## B2 MnPd (Pm3̄m, cubic), +2.4% (001) biaxial strain
MACE-MPA-0 (machine-learned potential) results
remark: not the ground state
min. optical phonon freq. at Γ (imag. as negative): 170.3 cm⁻¹

## CN₆O (Pnma, orthorhombic), under an applied pressure of 4 GPa
r²SCAN+D3(BJ) results
min. optical phonon freq. at Γ (imag. as negative): 43.49 cm⁻¹

## 1T-TaSe2 (P-3m1), +1.6% uniaxial strain along [11-20]
r²SCAN+D3(BJ) results
min. optical phonon freq. at Γ (imag. as negative): 151.4 cm⁻¹

## YLaInSn (F4̄3m, cubic)
HSE06 results
min. optical phonon freq. at Γ (imag. as negative): 91.36 cm⁻¹

## MgAgP (P4/nmm)
r2SCAN results
min. optical phonon freq. at Γ (imag. as negative): 52.18 cm⁻¹

## LuPdCuSn (F4̄3m, cubic)
HSE12s results
min. optical phonon freq. at Γ (imag. as negative): 95.92 cm⁻¹

## Cs₂Ta₂TeSSe₄ (P1, triclinic), in the Cs₂V₂TeSSe₄ lattice
PET-MAD-S 1.6 (machine-learned potential) results
min. optical phonon freq. at Γ (imag. as negative): 40.55 cm⁻¹

## Sn₆STe₅ (P3̄m1, trigonal), under an applied pressure of 4 GPa
PBEsol results
min. optical phonon freq. at Γ (imag. as negative): 38.77 cm⁻¹

## RbTlCuAuI₄ (C2, monoclinic)
PET-OMat-S (machine-learned potential) results
min. optical phonon freq. at Γ (imag. as negative): 16.88 cm⁻¹

## SrNiSi (P4/nmm, tetragonal), +1% (001) biaxial strain
CHGNet 0.3.0 (machine-learned potential) results
remark: doubtful: it relaxed to a cell whose proportions differ from the given one's by over 8%
min. optical phonon freq. at Γ (imag. as negative): -102.6 cm⁻¹

## MgCd₃S₃Se (P3m1, trigonal), under an applied pressure of 1 GPa
SG4 results
min. optical phonon freq. at Γ (imag. as negative): 30.69 cm⁻¹

## YTeBr (Pmmn, orthorhombic), +1% (001) biaxial strain
HSE06+D3 results
min. optical phonon freq. at Γ (imag. as negative): 48.93 cm⁻¹

## MgTlO₆I (P312, trigonal), under an applied pressure of 4 GPa
PBEsol results
min. optical phonon freq. at Γ (imag. as negative): 86.21 cm⁻¹

## NaCl-type scandium monosulphide, uniaxially strained by -0.75% along [001]
rev-vdW-DF2 results
min. optical phonon freq. at Γ (imag. as negative): 317.2 cm⁻¹

## NaYSSe (R3m, rhombohedral)
MACE-MPA-0 (machine-learned potential) results
min. optical phonon freq. at Γ (imag. as negative): 117.1 cm⁻¹

## P₂O₂Se (I4/mmm, tetragonal)
LDA results
min. optical phonon freq. at Γ (imag. as negative): -400.0 cm⁻¹

## alpha-PbO2-type tin(IV) oxide (Pbcn, orthorhombic), [010]–[100] shear strain: +1.8%
r2SCAN results
min. optical phonon freq. at Γ (imag. as negative): 144.1 cm⁻¹
average electronic part of the relative permittivity: 4.211
n_∞ (orientational average): 2.052
observed: unstrained SnO2 (P42/mnm): refractive index = 1.997 (at 589 nm); unstrained SnO2 (rutile, P42/mnm): electronic permittivity = 4 (directional average)

## AuGeAs2 (C2/m), +1% biaxial strain in the (100) plane
MACE-MPA-0 (machine-learned potential) results
min. optical phonon freq. at Γ (imag. as negative): 52.20 cm⁻¹

## Ga₆P₅Sb (P3m1, trigonal)
GFN1-xTB (tight binding) results
min. optical phonon freq. at Γ (imag. as negative): 28.93 cm⁻¹

## carbonyl sulphide (R3m, rhombohedral)
MACE-MPA-0+D3(BJ) (machine-learned potential) results
min. optical phonon freq. at Γ (imag. as negative): 103.3 cm⁻¹

## Au₃AgZn₄ (R3̄m, rhombohedral), [0001]–[112̄0] shear strain: +3.38%
r2SCAN results
min. optical phonon freq. at Γ (imag. as negative): 37.05 cm⁻¹

## Au₂CuAl (P4/mmm, tetragonal)
PET-OMAD-S (machine-learned potential) results
min. optical phonon freq. at Γ (imag. as negative): 49.77 cm⁻¹

## Mg₆HgO₇ (I4/mmm, tetragonal)
SevenNet-0 (machine-learned potential) results
min. optical phonon freq. at Γ (imag. as negative): -199.7 cm⁻¹

## LaPtIn₃ (I4mm, tetragonal), (001) plane strained biaxially by +2%, remaining dimensions unchanged
PET-OMAD-S (machine-learned potential) results
remark: doubtful: it relaxed to a cell whose proportions differ from the given one's by over 8%
min. optical phonon freq. at Γ (imag. as negative): 24.08 cm⁻¹